First-principles data

tantalum diboride (TaB2) in P6/mmm, vacancy-assisted indium migration, substitutional on the Ta site, paired with V_Ta by r2SCAN meta-GGA (remark: not checked against measurements; the ideal crystal is unstable in this method; activation energies built on it missed their lab check) -> migration barrier within the (001) plane 5.75 eV, upper bound on the barrier to 3D long-range migration, Em 8.04 eV, highest transition-state energy among the impurity hops, referenced to the ground-state impurity–vacancy complex 0.81 eV